Calculated properties

| formula | system | method | remark | most stable defect charge state with the Fermi energy at the amorphous Si3N4 valence-band edge [e] | stable charge q with the Fermi energy at the amorphous Si3N4 conduction-band edge [e] |
|---|---|---|---|---|---|
| N dangling bond (backed by two Si) with S in place of the N near the interface of SiO2 on Si3N4 | 6.0 Å into the a-Si3N4 from interface 2 | HISS | one site in one model; shallow levels aren't counted | 2 | 0.00 |